Calculated properties

## reaction Mo((CH3)3CN)2(N(CH3)2)2* → Mo((CH3)3CN)2(N(CH3)2)* + N(CH3)2* on Mo(110) precovered with 4.6 H per nm², A = 1.75 nm²
rev-vdW-DF2 results
Mo-N distance in the transition state (breaking bond): 2.79 Å
magnitude of the transition state's imaginary frequency (rigid slab): 233 cm-1
net Bader charge on the adsorbate in the transition state: -1.63 e
zero-point correction to the forward barrier: -0.03 eV

## formation of MoOCl4* and NH2* from MoO(NH2)Cl4* on the Mo/N-terminated (001) facet of β-phase Mo2N
rev-vdW-DF2 results
remark: the barrier may be too low, as DFT didn't follow the whole path
Mo-N distance in the transition state (breaking bond): 2.48 Å
magnitude of the transition state's imaginary frequency (rigid slab): 142 cm-1
net Bader charge on the adsorbate in the transition state: -2.38 e
zero-point correction to the forward barrier: -0.02 eV